Simulation summary

* Li₂BaGeSTeSe₂ (Cm): AM05 hole mass (harmonic mean over directions) 0.699 m_e
* Hf₄Si₂GeZn (P6̄m2): PET-MAD-S 1.6 (machine-learned potential) shear modulus (Hill average) 39.19 GPa, Young's modulus (Hill average) 104.9 GPa, elastic constant C11 131.7 GPa, elastic constant C12 85.86 GPa, elastic constant C13 96.24 GPa, elastic constant C33 161.1 GPa